First-principles data

r2SCAN gives the 193Ir Mössbauer effect in double perovskite Sr2FeIrO6 [P21/c] an Ir Mössbauer isomer shift with respect to iridium metal of -0.06 mm/s.